First-principles data

rev-vdW-DF2//r²SCAN+rVV10 predicts that originally adsorbate-free Si(111) in the (2×2) adatom/rest-atom reconstruction, with 11.7 H nm⁻² added by adsorption (1.53 nm² surface cell) (remark: a rebuilt layer, which a real surface needn't reach; r2SCAN+rVV10 missed its lab check on level shifts) has a vacuum level offset between the modified and unmodified surfaces (modified minus unmodified), referenced to the bulk-like region of the slab of -0.18 eV.
r²SCAN+rVV10 gives the initially bare amorphous Al2O3 surface at an adsorbed HCl coverage of 7.2 nm⁻² (1.11 nm² surface cell) (remark: a rebuilt layer, which a real surface needn't reach; one patch of a glass that a learned potential made) a vacuum level offset between the modified and unmodified surfaces (modified minus unmodified), referenced to the bulk-like region of the slab of 2.02 eV.
r²SCAN+rVV10 gives 4.5 HCl/nm² adsorbed on hydroxylated monoclinic ZrO2(-111) with an initial bridging-OH coverage of 4.5 nm⁻² (1.33 nm² surface cell) (remark: a rebuilt layer, which a real surface needn't reach) a vacuum level offset between the modified and unmodified surfaces (modified minus unmodified), referenced to the bulk-like region of the slab of 1.62 eV.
rev-vdW-DF2//r²SCAN+rVV10 gives the hydroxylated anatase TiO2(001) surface bearing 4.7 terminal OH/nm², after 3.1 OH/nm² were substituted by Cl (1.28 nm² surface cell) a vacuum level offset between the modified and unmodified surfaces (modified minus unmodified), referenced to the bulk-like region of the slab of 0.63 eV.
r²SCAN+rVV10 gives the β-Si3N4(0001) surface bearing 6.0 NH2 and 6.0 NH per nm², with 1.3 HF per nm² adsorbed (1.50 nm² surface cell) a vacuum level offset between the modified and unmodified surfaces (modified minus unmodified), referenced to the bulk-like region of the slab of 0.45 eV.
HSE06//r²SCAN+rVV10 gives HCl-exposed a-HfO2 (initially 6.7 OH/nm²), HCl uptake 0.8 nm⁻² (1.20 nm² surface cell) (remark: a rebuilt layer, which a real surface needn't reach; one patch of a glass that a learned potential made) a vacuum level offset between the modified and unmodified surfaces (modified minus unmodified), referenced to the bulk-like region of the slab of 0.31 eV.
RPBE//r²SCAN+rVV10 gives pristine MgO(100) after adsorption of 8.5 HBr/nm² (1.41 nm² surface cell) (remark: a rebuilt layer, which a real surface needn't reach) a vacuum level offset between the modified and unmodified surfaces (modified minus unmodified), referenced to the bulk-like region of the slab of 2.38 eV.
HSE06//r²SCAN+rVV10 predicts that GaN(0001), with OH on three in four of the top Ga atoms and H2O on the rest, after adsorbing 1.9 HF per nm² (1.05 nm² cell) (remark: the polar slab has an unscreened field; the starting surface has a lower form) has a vacuum level offset between the modified and unmodified surfaces (modified minus unmodified), referenced to the bulk-like region of the slab of 0.49 eV.